Calculated properties

Compound, Symmetry, Method, Bulk modulus [GPa]
tetragonal Cu8Co, I4/mmm, DFT-PBEsol, 172
Cd2SnSiAs4, I-4, DFT-PBEsol, 60